Task: estimate the PBE0@PBE result for a rock-salt RbBr(110) slab (Fm-3m, #225) (t_film = 7.4 Å).
Answer: theoretical band gap 5.39 eV
In experiments on bulk RbBr (rocksalt, Fm-3m), the band gap is 7.4 eV.